Calculated properties

Compound & Space group & Case & Theory & Remark & Result \\
\hline
Si(100)-(2×1), with one H on each dimer atom & - & band of the symmetric B-H stretch of BH2 bonded to B (one mode per cell) at the reacting site after the step Si-H* + B2H6 → Si-B2H5* + H2, 1.2 nm² cell & rev-vdW-DF2 & the product may have lower forms & mean length of the bonds involved in the stretch 1.198 Å \\
interfacial Hf in the Cu(111)/SiO$_{2}$(0001) coincidence interface (crystalline SiO$_{2}$, α-quartz structure, O-terminated) & - & solute coverage 1 atom per 0.66 nm², 4:1 coincidence cell, 0° rotation, SiO$_{2}$ strained 2.8% and 2.8% & DFT (r2SCAN) & not checked against measurements; an idealized interface, with no sites tried inside the SiO2; may depend strongly on the coverage & solute segregation energy to the lowest-energy site from a substitutional site in bulk Cu (negative if bound) -4.29 eV \\
Zn-on-Al substitutional defect near the amorphous Al$_{2}$O$_{3}$/amorphous InGaZnO$_{4}$ heterointerface & - & 0.4 Å into the amorphous Al2O3 from interface 2, at a site bonded to 4 O, Fermi level at the VBM of amorphous InGaZnO4, against hcp Zn and fcc Al & HISS & one site in one model; not converged with the cell's size; a hybrid's energy for a metal is a doubtful reference; not checked against measurements & formation energy (q = 0) 6.42 eV \\
calcium-doped InP (F-43m) with a dopant concentration of 3.1×10²⁰ atoms/cm³ (1.56% of the indium replaced) & - & neutral dopants in a periodic supercell, lattice constants fixed at the undoped r2SCAN+rVV10 values, without SOC & TASK on r2SCAN geometries & the same calculation in HSE06 missed its lab check & theoretical E$_{g}$(doped) − E$_{g}$(undoped), taken between host-like band edges 0.016 eV \\
(101)-oriented alpha-cristobalite SiO$_{2}$ with 4.9 Q3 Si-OH surface sites per nm² & - & band of the rock of CH3 bonded to N (mixed with the antisymmetric deformation of CH3 bonded to N; the highest in wavenumber of 3 such; 3 modes per cell) at the reacting site after the step O-H* + HfCp(NMe2)3 → O-Hf(NMe2)3* + CpH, 1.6 nm² surface cell & r2SCAN+rVV10 & such values missed their lab check in r2SCAN+rVV10; the product may have lower forms & harmonic vibrational frequency of the band's lowest mode 1250 1/cm; upper end of the band's harmonic frequency range 1281 1/cm; harmonic frequency (E ⊥ surface) 1279 1/cm; band position (harmonic, electric vector parallel to the surface) 1270 1/cm \\
clean Ta(110) & - & ordered monolayer of the phosphonic acid C4H11O3P (R-PO(OH)2 → RPO3* + H2, R = butyl), molecular coverage 3.72 nm⁻², 2 per periodic cell & optB88-vdW on rev-vdW-DF2 geometries & not checked against measurements & average reaction energy per adsorbate (uncoated surface and gas as reference, negative = favourable) -4.57 eV \\
GaAs & - & Cr at an interstitial site (Cr$_{\mathrm{i}}$), net charge: +1, unpaired electrons: 5, free-carrier scattering omitted & HSE06 (partly with r2SCAN force constants) + T-matrix and Boltzmann transport & the same calculation in r2SCAN missed its lab check on dopants that give free carriers; the defect's scattering is probably a little low; leaves out scattering by the defect's spin or reorientation & κ$_{ph}$ (T = 300 K, n$_{def}$ = 1 × 10¹⁷ cm⁻³) 46.1 W/m-K; lattice thermal conductivity at 300 K for a defect concentration of 1 × 10¹⁸ cm⁻³ 45.8 W/m-K; phononic thermal conductivity at 300 K with 1 × 10¹⁹ defects per cubic centimetre 42.5 W/m-K; lattice thermal conductivity κ$_{L}$ (300 K, 1e20 defects/cm³) 28.7 W/m-K; 300 K lattice thermal conductivity at a defect density of 1E21 cm-3 12.5 W/m-K \\
substitutional F on the O site in amorphous In-Zn-O (In:Zn = 1:1) & - & O site originally coordinated by four In atoms at 2.10, 2.14, 2.17 and 2.18 Å & DFT (r2SCAN) & a learned potential made the glass; not checked against measurements; one site in one model & Fermi level, counted upwards from the conduction band minimum, at which the ion takes two electrons and parts into a neutral O vacancy and a distant ion (charge +1) 0.80 eV \\
α-Al$_{2}$O$_{3}$ & R-3c, rhombohedral & Mg incorporated on the Al sublattice neighboring Mg incorporated on the Al sublattice (Mg$_{\mathrm{Al}}$–Mg$_{\mathrm{Al}}$), charge +1, spin 3/2, about C1 symmetry, nucleus: O with 2 Al at 1.83 to 1.97 Å and 2 Mg at 1.99 to 2.28 Å, with the most spin, mean of 2 alike & r2SCAN on HSE06 geometries & the ground state is unsure & e²qQ/h for ¹⁷O -10.3 MHz; net spin within the atom's Voronoi cell 0.600 electrons \\
elementary step SiH$_{4}$* → SiH$_{3}$* + H* on CoSi$_{2}$(111) (Si termination) with N,N'-diisopropylacetamidinate pre-adsorbed at 1.3 per nm² & - & 1.49 nm² cell, iPr-amd: N,N'-diisopropylacetamidinate & rev-vdW-DF2 & this method missed its lab check on clean surfaces' barriers & activation barrier relative to the adsorbed reactant 0.63 eV; activation barrier for the back reaction starting from separately adsorbed products 1.45 eV; transition-state energy referenced to the vapor-phase reactant 0.38 eV \\
gallium zinc oxide (amorphous, 2 Ga per 1 Zn) & - & Ga atom (bonded to 4 O; 3.34 Å from the defect) at an O vacancy with one H 2.6 Å away (charge -1; as H on metal; the missing O was bonded to 3 Ga; the metals nearest to the vacant site are Ga at 1.4 Å, Ga at 1.6 Å, Ga at 2.2 Å, Ga at 3.4 Å and Zn at 3.4 Å) & HSE06 on r2SCAN geometries & such values missed their lab check; a learned potential made the glass; metals trap two of the electrons & nuclear quadrupole coupling constant C_Q of ⁷¹Ga -25.1 MHz \\
6-cation-layer rutile (P42/mnm) TiO$_{2}$(110) slab in vacuum & - & 2×1, no adsorbates, 2 Nd_Ti + 1 V_O / 38 Å², dopants mid-film & LDA on r2SCAN+rVV10 geometries & not checked against measurements & solution energy (taking up hexagonal Nd2O3 and giving off rutile TiO2) 0.668 eV per Nd; absolute change on doping in the vacuum-level difference between the two faces 0.45 eV \\